First-principles data

gas-phase reaction NbCl5(AsH3) → NbCl5 + AsH3 by a collision-limit estimate on ωB97M(2)//PBE0-D3(BJ) (remark: not checked against measurements) → log10 of an upper bound on the high-pressure rate constant in s⁻¹ (200 °C) 12.4
gas-phase reaction TeCl(NMe2) → TeCl + NMe2 by a collision-limit estimate on PBE0-D3(BJ) (remark: not checked against measurements; spin-orbit coupling is treated only roughly) → log10 of an upper bound on the high-pressure rate constant in s⁻¹ (200 °C) -2.1, log10 of an upper bound on the high-pressure rate constant in s⁻¹ (300 °C) 1.4, log10 of an upper bound on the high-pressure rate constant in s⁻¹ (400 °C) 3.9
gas-phase reaction TaOF3 → TaOF2 + F by a collision-limit estimate on r2SCAN-D4//PBE0-D3(BJ) (remark: not checked against measurements) → log10 of an upper bound on the high-pressure rate constant in s⁻¹ (200 °C) -51.7, log10 of an upper bound on the high-pressure rate constant in s⁻¹ (300 °C) -39.6, log10 of an upper bound on the high-pressure rate constant in s⁻¹ (400 °C) -31.1
gas-phase reaction SiH3Ph → SiH3 + Ph by a collision-limit estimate on PBE0-D3(BJ) (remark: not checked against measurements) → log10 of an upper bound on the high-pressure rate constant in s⁻¹ (200 °C) -24.5, log10 of an upper bound on the high-pressure rate constant in s⁻¹ (300 °C) -16.9, log10 of an upper bound on the high-pressure rate constant in s⁻¹ (400 °C) -11.6
gas-phase reaction InBr3(thf) → InBr3 + THF, thf: tetrahydrofuran by a collision-limit estimate on CCSD(T)//PBE0-D3(BJ) (remark: not checked against measurements) → log10 of an upper bound on the high-pressure rate constant in s⁻¹ (200 °C) 6.2, log10 of an upper bound on the high-pressure rate constant in s⁻¹ (300 °C) 8.3, log10 of an upper bound on the high-pressure rate constant in s⁻¹ (400 °C) 9.8
gas-phase reaction HfCl3(OH) → HfCl3 + OH by a collision-limit estimate on ωB97M-V//PBE0-D3(BJ) (remark: not checked against measurements) → log10 of an upper bound on the high-pressure rate constant in s⁻¹ (200 °C) -43.8, log10 of an upper bound on the high-pressure rate constant in s⁻¹ (300 °C) -33.2, log10 of an upper bound on the high-pressure rate constant in s⁻¹ (400 °C) -25.8
gas-phase reaction Hf(NH2)2(NMe2)2 → Hf(NH2)(NMe2)2 + NH2 by a collision-limit estimate on ωB97M(2)//PBE0-D3(BJ) (remark: not checked against measurements) → log10 of an upper bound on the high-pressure rate constant in s⁻¹ (200 °C) -30.9, log10 of an upper bound on the high-pressure rate constant in s⁻¹ (300 °C) -22.5, log10 of an upper bound on the high-pressure rate constant in s⁻¹ (400 °C) -16.5
the gas-phase reaction SnMe3(NSi2H6) → SnMe3 + NSi2H6, NSi2H6: disilylamido by a collision-limit estimate on ωB97M(2)//PBE0-D3(BJ) (remark: not checked against measurements) → log10 of an upper bound on the high-pressure rate constant in s⁻¹ (200 °C) -22.1, log10 of an upper bound on the high-pressure rate constant in s⁻¹ (300 °C) -14.9, log10 of an upper bound on the high-pressure rate constant in s⁻¹ (400 °C) -9.8
gas-phase reaction AlCl3(AsH3) → AlCl3 + AsH3 by a collision-limit estimate on r2SCAN-D4//PBE0-D3(BJ) (remark: not checked against measurements) → log10 of an upper bound on the high-pressure rate constant in s⁻¹ (200 °C) 10.3, log10 of an upper bound on the high-pressure rate constant in s⁻¹ (300 °C) 11.5, log10 of an upper bound on the high-pressure rate constant in s⁻¹ (400 °C) 12.3
the gas-phase reaction NbMeCl4 → NbCl4 + Me by a collision-limit estimate on CCSD(T)//PBE0-D3(BJ) (remark: not checked against measurements) → log10 of an upper bound on the high-pressure rate constant in s⁻¹ (200 °C) -0.1, log10 of an upper bound on the high-pressure rate constant in s⁻¹ (300 °C) 3.1, log10 of an upper bound on the high-pressure rate constant in s⁻¹ (400 °C) 5.3
gas-phase reaction NH3 → NH2 + H by a collision-limit estimate on ωB97M-V//PBE0-D3(BJ) (remark: not checked against measurements) → log10 of an upper bound on the high-pressure rate constant in s⁻¹ (200 °C) -32.7, log10 of an upper bound on the high-pressure rate constant in s⁻¹ (300 °C) -24.0, log10 of an upper bound on the high-pressure rate constant in s⁻¹ (400 °C) -17.9
gas-phase reaction CoCp(CO)(NH3) → CoCp(CO) + NH3 by a collision-limit estimate on ωB97M(2)//PBE0-D3(BJ) (remark: not checked against measurements; a ground state's spin is unsure) → log10 of an upper bound on the high-pressure rate constant in s⁻¹ (200 °C) 10.8, log10 of an upper bound on the high-pressure rate constant in s⁻¹ (300 °C) 11.7, log10 of an upper bound on the high-pressure rate constant in s⁻¹ (400 °C) 12.4
gas-phase reaction Fe(CO)4(NCMe) → Fe(CO)4 + MeCN, NCMe: acetonitrile by a collision-limit estimate on ωB97M(2)//PBE0-D3(BJ) (remark: not checked against measurements; far from the other functionals; a ground state's spin is unsure) → log10 of an upper bound on the high-pressure rate constant in s⁻¹ (200 °C) -0.7, log10 of an upper bound on the high-pressure rate constant in s⁻¹ (300 °C) 2.8, log10 of an upper bound on the high-pressure rate constant in s⁻¹ (400 °C) 5.2
gas-phase reaction TaEtF4 → TaF4 + Et by a collision-limit estimate on ωB97M-V//PBE0-D3(BJ) (remark: not checked against measurements) → log10 of an upper bound on the high-pressure rate constant in s⁻¹ (200 °C) -10.5, log10 of an upper bound on the high-pressure rate constant in s⁻¹ (300 °C) -5.3, log10 of an upper bound on the high-pressure rate constant in s⁻¹ (400 °C) -1.6
gas-phase reaction SiCl3(OiPr) → SiCl3 + OiPr by a collision-limit estimate on PBE0-D3(BJ) (remark: not checked against measurements) → log10 of an upper bound on the high-pressure rate constant in s⁻¹ (200 °C) -31.9, log10 of an upper bound on the high-pressure rate constant in s⁻¹ (300 °C) -22.8, log10 of an upper bound on the high-pressure rate constant in s⁻¹ (400 °C) -16.4
gas-phase reaction CoCp(C2Me2)(CO) → CoCp(C2Me2) + CO, C2Me2: 2-butyne by a collision-limit estimate on r2SCAN-D4//PBE0-D3(BJ) (remark: not checked against measurements; a ground state's spin is unsure) → log10 of an upper bound on the high-pressure rate constant in s⁻¹ (200 °C) 3.2, log10 of an upper bound on the high-pressure rate constant in s⁻¹ (300 °C) 5.9, log10 of an upper bound on the high-pressure rate constant in s⁻¹ (400 °C) 7.8
the gas-phase reaction TaF3Cl2 → TaF2Cl2 + F by a collision-limit estimate on CCSD(T)//PBE0-D3(BJ) (remark: not checked against measurements) → log10 of an upper bound on the high-pressure rate constant in s⁻¹ (200 °C) -43.7, log10 of an upper bound on the high-pressure rate constant in s⁻¹ (300 °C) -33.1, log10 of an upper bound on the high-pressure rate constant in s⁻¹ (400 °C) -25.5
gas-phase reaction MgCp(iPr) → MgCp + iPr by a collision-limit estimate on ωB97M(2)//PBE0-D3(BJ) (remark: not checked against measurements) → log10 of an upper bound on the high-pressure rate constant in s⁻¹ (200 °C) -5.5, log10 of an upper bound on the high-pressure rate constant in s⁻¹ (300 °C) -1.3, log10 of an upper bound on the high-pressure rate constant in s⁻¹ (400 °C) 1.6
the gas-phase reaction ZnMe2(NHMe2) → ZnMe2 + HNMe2 by a collision-limit estimate on PBE0-D3(BJ) (remark: not checked against measurements; at the collision or kT/h limit) → log10 of an upper bound on the high-pressure rate constant in s⁻¹ (300 °C) 13.1
gas-phase reaction ZrH4 → ZrH3 + H by a collision-limit estimate on ωB97M(2)//PBE0-D3(BJ) (remark: not checked against measurements) → log10 of an upper bound on the high-pressure rate constant in s⁻¹ (200 °C) -15.9, log10 of an upper bound on the high-pressure rate constant in s⁻¹ (300 °C) -10.1, log10 of an upper bound on the high-pressure rate constant in s⁻¹ (400 °C) -6.1
the gas-phase reaction B(SMe)3 → B(SMe)2 + SMe by a collision-limit estimate on PBE0-D3(BJ) (remark: not checked against measurements) → log10 of an upper bound on the high-pressure rate constant in s⁻¹ (200 °C) -24.3, log10 of an upper bound on the high-pressure rate constant in s⁻¹ (300 °C) -16.6, log10 of an upper bound on the high-pressure rate constant in s⁻¹ (400 °C) -11.2
gas-phase reaction W(CO)5(N2) → W(CO)5 + N2 by a collision-limit estimate on r2SCAN-D4//PBE0-D3(BJ) (remark: not checked against measurements) → log10 of an upper bound on the high-pressure rate constant in s⁻¹ (200 °C) 5.6, log10 of an upper bound on the high-pressure rate constant in s⁻¹ (300 °C) 7.7, log10 of an upper bound on the high-pressure rate constant in s⁻¹ (400 °C) 9.1
gas-phase reaction GeH3(SiMe3) → GeH3 + SiMe3 by a collision-limit estimate on PBE0-D3(BJ) (remark: not checked against measurements) → log10 of an upper bound on the high-pressure rate constant in s⁻¹ (200 °C) -15.4, log10 of an upper bound on the high-pressure rate constant in s⁻¹ (300 °C) -9.6, log10 of an upper bound on the high-pressure rate constant in s⁻¹ (400 °C) -5.4
gas-phase reaction AlMeF2 → AlMeF + F by a collision-limit estimate on CCSD(T)//PBE0-D3(BJ) (remark: not checked against measurements) → log10 of an upper bound on the high-pressure rate constant in s⁻¹ (200 °C) -55.6, log10 of an upper bound on the high-pressure rate constant in s⁻¹ (300 °C) -42.8, log10 of an upper bound on the high-pressure rate constant in s⁻¹ (400 °C) -33.9